DFT results

MgTeF6 (R-3); r²SCAN; mean atoms-in-molecules (AIM) charge on Mg: 1.80 e; mean atoms-in-molecules (AIM) charge on Te: 2.82 e; mean atoms-in-molecules (AIM) charge on F: -0.77 e
NiMn2SnO6 (P1); r2SCAN+U; mean atoms-in-molecules (AIM) charge on Ni: 1.35 e; mean atoms-in-molecules (AIM) charge on Mn: 1.83 e; mean atoms-in-molecules (AIM) charge on Sn: 2.52 e; mean atoms-in-molecules (AIM) charge on O: -1.26 e
Rb2Tl3InCl6 (C2/m); r2SCAN+rVV10; mean atoms-in-molecules (AIM) charge on Rb: 0.85 e; mean atoms-in-molecules (AIM) charge on Tl: 0.73 e; mean atoms-in-molecules (AIM) charge on In: 0.78 e; mean atoms-in-molecules (AIM) charge on Cl: -0.78 e
ZnPd5Ca6 (Immm, no. 71); r²SCAN; mean atoms-in-molecules (AIM) charge on Ca: 1.33 e; mean atoms-in-molecules (AIM) charge on Pd: -1.43 e; mean atoms-in-molecules (AIM) charge on Zn: -0.82 e
C14H14ClN3O (P-1); r2SCAN+rVV10; mean atoms-in-molecules (AIM) charge on C: 0.23 e; mean atoms-in-molecules (AIM) charge on H: 0.20 e; mean atoms-in-molecules (AIM) charge on O: -1.22 e; mean atoms-in-molecules (AIM) charge on N: -1.33 e; mean atoms-in-molecules (AIM) charge on Cl: -0.76 e
Fe3Cr4Zr2C3 (C2/c, no. 15); r²SCAN; mean atoms-in-molecules (AIM) charge on Zr: 1.71 e; mean atoms-in-molecules (AIM) charge on Cr: 0.78 e; mean atoms-in-molecules (AIM) charge on Fe: -0.54 e; mean atoms-in-molecules (AIM) charge on C: -1.64 e
Li3GeF7 (Cm); r²SCAN; mean atoms-in-molecules (AIM) charge on Li: 0.92 e; mean atoms-in-molecules (AIM) charge on Ge: 2.82 e; mean atoms-in-molecules (AIM) charge on F: -0.80 e
Ta2CSe2 (P-3m1, no. 164); r2SCAN+rVV10; mean atoms-in-molecules (AIM) charge on Ta: 1.79 e; mean atoms-in-molecules (AIM) charge on C: -2.04 e; mean atoms-in-molecules (AIM) charge on Se: -0.77 e
MnMgO3 (Pnma, no. 62); r2SCAN+U; mean atoms-in-molecules (AIM) charge on Mg: 1.77 e; mean atoms-in-molecules (AIM) charge on Mn: 2.02 e; mean atoms-in-molecules (AIM) charge on O: -1.26 e
TlCs2I3 (Immm, no. 71); r2SCAN+rVV10; mean atoms-in-molecules (AIM) charge on Cs: 0.81 e; mean atoms-in-molecules (AIM) charge on Tl: 0.62 e; mean atoms-in-molecules (AIM) charge on I: -0.74 e
Ba4GeP4 (P42/nmc, no. 137); r2SCAN+rVV10; mean atoms-in-molecules (AIM) charge on Ba: 1.34 e; mean atoms-in-molecules (AIM) charge on Ge: 0.50 e; mean atoms-in-molecules (AIM) charge on P: -1.46 e
CdYbNa2Sb2 (Pmc21, no. 26); r2SCAN+rVV10; mean atoms-in-molecules (AIM) charge on Na: 0.81 e; mean atoms-in-molecules (AIM) charge on Yb: 1.36 e; mean atoms-in-molecules (AIM) charge on Cd: 0.07 e; mean atoms-in-molecules (AIM) charge on Sb: -1.52 e